crystal & case & method & remark & sulfur-hydrogen bond length, charge state 0 [Å] & harmonic S-H stretch frequency at charge 0 [cm-1] & anharmonic S-H stretch LVM frequency, charge state 0 [cm-1] & harmonic S–D stretching frequency, charge state 0 [cm-1] & S-D local vibrational mode (LVM) frequency with anharmonic correction, charge state 0 [cm-1] \\
\hline
Si dangling bond (backed by three O) with added SH near the interface of SiO2 on Si0.75Ge0.25(001) strained to Si & 3.6 Å from interface 2 on the amorphous SiO₂ side & r2SCAN & one site in one model; its depth differs with its charge; this method missed its lab check & 1.346 & 2663 & 2571 & 1912 & 1865 \\